## Hg2GeTe4 (I-4), strained +3.38% in shear between [001] and [100]
HSE06 results
remark: without LO-TO splitting
top zone-centre optical mode: 238 cm-1